crystal	space group	theory	remark	result
PdNi4	I4/mmm, #139	PET-OMat-S (machine-learned potential)	-	lowest optical phonon frequency at Γ (imaginary shown as negative) 107.4 cm⁻¹
Ga2Al3As2Sb3	R3m, #160	GGA-PBEsol	-	lowest optical phonon frequency at Γ (imaginary shown as negative) 35.40 cm⁻¹
YScAgZn	F-43m, #216	GGA-PBEsol	-	lowest optical phonon frequency at Γ (imaginary shown as negative) 82.38 cm⁻¹
Al2TeSe4	I4/m, #87	GGA-PBEsol	-	lowest optical phonon frequency at Γ (imaginary shown as negative) 92.72 cm⁻¹; average high-frequency dielectric constant 9.591; n_avg (long-wavelength limit, mean over directions) 3.097
HfPd6Zn5	Cmmm, #65	GGA-PBEsol	-	lowest optical phonon frequency at Γ (imaginary shown as negative) 87.81 cm⁻¹
Pd7Ni5	C2/m	MEAM (force field)	-	lowest optical phonon frequency at Γ (imaginary shown as negative) 75.56 cm⁻¹
Pd13Si2	P-1, #2	MACE-MPA-0 (machine-learned potential)	-	lowest optical phonon frequency at Γ (imaginary shown as negative) 49.56 cm⁻¹
AuNi3Sn3	Cm, #8	GGA-PBEsol	-	lowest optical phonon frequency at Γ (imaginary shown as negative) 66.49 cm⁻¹
SrLa2Sn2	P4/mbm, #127	AM05	-	lowest optical phonon frequency at Γ (imaginary shown as negative) 22.60 cm⁻¹
CdSn2S3	Imm2, #44	DFT-LDA	doubtful	lowest optical phonon frequency at Γ (imaginary shown as negative) 33.71 cm⁻¹
Pb4CdS3Se2	I4mm, #107	GGA-PBEsol	-	lowest optical phonon frequency at Γ (imaginary shown as negative) 17.29 cm⁻¹
YPd2Au8	C2/m, #12	PET-OMAD-S (machine-learned potential)	-	lowest optical phonon frequency at Γ (imaginary shown as negative) 60.29 cm⁻¹
SrCuMnTe3	P2_1/m, #11	MACE-MPA-0 (machine-learned potential)	-	lowest optical phonon frequency at Γ (imaginary shown as negative) 30.54 cm⁻¹
WSnS4	Pmmn, #59	rVV10	-	lowest optical phonon frequency at Γ (imaginary shown as negative) 22.32 cm⁻¹
Zr2VN2	C2/m, #12	GGA-PBEsol	-	lowest optical phonon frequency at Γ (imaginary shown as negative) 165.0 cm⁻¹
NiCu2Si	I-4m2, #119	MACE-MPA-0 (machine-learned potential)	-	lowest optical phonon frequency at Γ (imaginary shown as negative) 143.0 cm⁻¹